Q: What does AK13 give for ScY<sub>3</sub>O<sub>6</sub> [R3, no. 146] (uniaxial strain ε = -0.8% along [0001]) (remark: doubtful)?
A: The hole conductivity effective mass (directional harmonic mean) is 2.873 mₑ.

Q: What does r²SCAN+D4 give for Be<sub>4</sub>CsAs<sub>3</sub> [P4/mmm, no. 123]?
A: The ΔH<sub>f</sub> is -0.36 eV atom⁻¹.

As measured, unstrained Ag2Se (β, orthorhombic, P212121) has a band gap of 0.15 eV (bulk).
Q: What does B1WC give for Ag<sub>2</sub>Se [Cmcm, no. 63] (with the lattice vectors of Ag<sub>2</sub>S)?
A: The computed VBM–CBM gap is 1.59 eV.

Task: estimate the HSE06+D3 result for H<sub>3</sub>Se<sub>2</sub> [P1, no. 1] (at 3 gigapascals).
Answer: computed minimum direct energy gap 3.561 eV and hole conductivity effective mass (directional harmonic mean) 0.895 mₑ

Q: What does r2SCAN give for Au<sub>4</sub>PdCa<sub>5</sub> [P4/mmm, no. 123]?
A: The atomic volume is 23.1 Å3/atom.

When unstrained Ni2UGe2 (ThCr2Si2 type, I4/mmm) is measured, the band gap is 0 eV (a metal, no gap).
Q: What does PBEsol give for Ni<sub>2</sub>UGe<sub>2</sub> [I4/mmm, no. 139] ((100) plane strained biaxially by +1%)?
A: The computed VBM–CBM gap is 0.00 eV.

Q: What does optB88-vdW give for GaCa<sub>2</sub>Te<sub>4</sub> [P2<sub>1</sub>/m, no. 11] (with the lattice vectors of Ba<sub>2</sub>GaTe<sub>4</sub>)?
A: The mean density of states in a window of roughly ±0.4 eV centred on E<sub>F</sub> is 0.122 states/eV per atom.

Task: estimate the vdW-DF2 result for SnAu<sub>2</sub>Sb [P-6m2, no. 187].
Answer: mean density of states in a window of roughly ±0.2 eV centred on E<sub>F</sub> 0.479 states/eV per atom

Task: estimate the optPBE-vdW result for ZrTi<sub>2</sub>Se<sub>5</sub>Te [P3m1, no. 156] ((0001) plane strained biaxially by +3%).
Answer: strain energy per atom 13.73 meV per atom and half-trace of the in-plane stress tensor (compression negative) 2.981 GPa

Task: estimate the PBEsol result for HgBaGe [P6<sub>3</sub>/mmc, no. 194] (remark: without LO-TO splitting).
Answer: highest optical phonon frequency at Γ 169 cm⁻¹

Q: What does MACE-MPA-0 (machine-learned potential) give for Nb<sub>2</sub>NaKSe<sub>6</sub> [Cmm2, no. 35] (remark: without LO-TO splitting)?
A: The highest optical phonon frequency at Γ is 285 cm⁻¹.

Task: estimate the r2SCAN result for NbMg<sub>3</sub>O<sub>4</sub> [Cmmm, no. 65].
Answer: ΔH<sub>f</sub> -2.52 eV atom⁻¹